First-principles data

Q: What does DFT-PBEsol give for tetragonal Pt₄NiAu in P4/mmm?
A: The Debye temperature from elastic constants is 255.3 K.

Task: estimate the DFT-r2SCAN result for the (110) surface of W2Pt3Pd in Pmm2 (6.8 Å film).
Answer: work function 5.2 eV

Task: estimate the DFT-HSE06 result for the (100) face of monoclinic TlNbOF₄ in C2 (4.6 Å film).
Answer: IP 9.3 eV

Task: estimate the GAM result for the (110) face of orthorhombic Ag₂HgGeSe₂Te₂ in Fmm2 (9.2 Å film).
Answer: electron affinity 4.1 eV

Task: estimate the vdW-DF2 result for rhombohedral TaTi₃V₆W₂ in R3m.
Answer: mean density of states in a window of roughly ±0.4 eV centred on EF 1.512 states/eV per atom

Task: estimate the DFT-PBEsol result for orthorhombic Mg₃AlSc₂Cd₂ in Immm.
Answer: formation energy per atom -0.2 eV/atom

Q: What does r2SCAN+rVV10 give for the Cr(Ti) defect in 1T-TiS₂ (1 in 9)?
A: The substitution energy is 2.3 eV.

Q: What does DFT-PBEsol give for the (010) face of orthorhombic Cu₂GeS₃ in Cmc2₁ (9.6 Å film)?
A: The surface formation energy is 0.4 J m-2.

Task: estimate the DFT-PBEsol result for the Sᵢ⁰ defect in monoclinic KAgCdS₂ in P2/c (30-atom cell, from the pure elements).
Answer: defect formation energy 0.6 eV

Q: What does rev-vdW-DF2 give for trigonal SnPd₁₅Te₁₆ in P3̄m1?
A: The mean density of states in a window of roughly ±0.4 eV centred on EF is 0.535 states/eV per atom.

Task: estimate the DFT-PBEsol result for the Alᵢ⁰ defect in monoclinic ordered In₀.₅Ga₀.₂₅Al₀.₂₅P in Pc (32-atom cell, from the pure elements).
Answer: defect formation energy 2.7 eV

Q: What does DFT-r2SCAN give for the B(Te) defect (site 2 of 2) in hexagonal ScTe in P6₃/mmc (1 in 16)?
A: The lattice parameter a is 4.100 Å, the lattice parameter c is 13.74 Å, the average distance from the dopant site to its 6 nearest neighbors is 2.491 Å and the lattice volume change on a per-atom basis is -1.573 %.

Q: What does DFT-PBEsol give for rhombohedral Y₂GaTe in R3̄m?
A: The lowest ω_opt(Γ) (< 0 if imaginary) is 122.2 1/cm.

Q: What does DFT-r2SCAN give for tetragonal ZrPd₁₄In in P4/mmm?
A: The lattice parameter a is 5.613 Å and the lattice parameter c is 7.861 Å.

Task: estimate the DFT-PBEsol result for the Cl(O) defect (site 2 of 3) in monoclinic CsTaP₂O₈ in C2/m (1 in 24).
Answer: substitution energy 3.4 eV

Q: What does DFT-r2SCAN give for a neutral Ca vacancy in Ca4Zn3In in I4/mmm (32-atom cell) (remark: doubtful)?
A: The mean density of states in a window of roughly ±0.4 eV centred on EF is 0.601 states/eV per atom.

Q: What does DFT-HSE06 give for the Pb(In) defect (site 3 of 3) in monoclinic ordered In₀.₅Al₀.₅P in Pm (1 in 6) (remark: doubtful)?
A: The total spin magnetic moment of the cell is 0.000 Bohr magnetons and the largest atomic spin magnetic moment is 0.000 Bohr magnetons.

Q: What does DFT-PBEsol give for the Ga(Pt) defect in orthorhombic Mn₂PtNi₅ in Pbam (1 in 4)?
A: The substitution energy is -0.5 eV.

Task: estimate the DFT-HSE06 result for monoclinic Au₄Cu₂Li₂Zn in C2/m.
Answer: mean atomic volume 15 A^3/atom

Task: estimate the PET-OMat-S (machine-learned potential) result for the V(Pb)⁰ defect in trigonal PbSe in P3̄m1 (36-atom cell, Pb-rich).
Answer: defect formation energy 1.5 eV

Q: What does DFT-r2SCAN give for the (001) face of monoclinic CsC₂N₅ in C2/c (9.0 Å film)?
A: The IP is 6.8 eV.

Task: estimate the DFT-r2SCAN result for tetragonal BeTl₂GeTe₄ in I4̄2m.
Answer: lattice parameter a 8.560 Å and lattice parameter c 6.669 Å

Q: What does rMS-RPBEl give for the (100) face of tetragonal TiWCu in P4/nmm (7.8 Å film)?
A: The work function is 3.7 eV.

Q: What does SCAN+rVV10 give for the In(As)⁰ defect (site 3 of 3) in triclinic In₄Ga₂As₃Sb₃ in P1 (36-atom cell, from the pure elements) (remark: doubtful: it includes the strain energy of another functional's geometry)?
A: The defect formation energy is 1.6 eV.